First-principles data

According to hybrid DFT (HSE06), NaPtAgGe2 (No. 119) has a lowest optical-branch frequency at the BZ center (negative for an imaginary mode) of 20.02 cm-1.
According to DFT-PBEsol, Mg2CdZn3Se6 (P3m1) has a lowest optical-branch frequency at the BZ center (negative for an imaginary mode) of 22.98 cm-1.
At the PET-MAD-S 1.6 (machine-learned potential) level, GaAl4BP6 (No. 8) shows a lowest optical-branch frequency at the BZ center (negative for an imaginary mode) of 92.33 cm-1.
At the DFT (r2SCAN) level, SrZnO2 (Pnma) (at 12 GPa) shows a lowest optical-branch frequency at the BZ center (negative for an imaginary mode) of 52.30 cm-1.